## wolframite-type GaTaO4 (P2/c), Pt substituting for Ga, 1 in 4
GGA-PBEsol results
remark: doubtful: the moment doesn't fit the electron count, so bands are partly filled on this k-mesh
total magnetization of the cell: 0.561 μB
maximum local spin moment: 0.254 μB